First-principles data

crystal; case; method; remark; result
an extra Na atom in amorphous sp²-bonded BN; Fermi level at mid-gap; HSE06 on r²SCAN geometries; "not checked against measurements; the glass is a bond-switching model"; most stable charge state 1 e
F interstitial in amorphous In-Ga-Zn-O (In:Ga:Zn = 1:4:1); at a site where it rests at charge -1 as a fluoride ion, with F bonded to Ga at 1.84 Å, Zn at 2.44 Å, Fermi level at the conduction band minimum, against ½F2; HSE06 (relaxed in HSE06); "a learned potential made the glass; not checked against measurements; one site in one model"; energy of formation for charge state -1 -3.96 eV
N on O's site in amorphous In-Zn oxide (In:Zn = 5:1); at an O site originally bonded to In at 2.04 Å, In at 2.11 Å, In at 2.15 Å; HSE06 (relaxed in HSE06); "a learned potential made the glass; not checked against measurements, and a related check on crystals missed; one site in one model"; "donor ionization energy (+1/0) 0.91 eV; (0/−1) defect level below the bottom of the conduction band 0.30 eV; (+1/−1) defect level above the top of the valence band 1.22 eV; (+1/0) defect level above the top of the valence band 0.92 eV; acceptor ionization energy (0/−1) 1.53 eV"
gas-phase ion-pair formation e⁻ + SiH2(NMe2)2 → SiH(NMe2)2⁺ + H⁻ + e⁻; -; PBE0-D3(BJ)//ωB97X-D3(BJ); not checked against measurements; thermochemical reaction threshold ΔE(0 K) 8.64 eV